DFT results

With PBE0-D3(BJ)//ωB97X-D3(BJ), we obtain for the gas-phase dissociative ionization e⁻ + SeMeBr → SeBr + CH3⁺ + 2 e⁻ (remark: not checked against measurements) a thermochemical threshold energy at 0 K of 12.52 eV.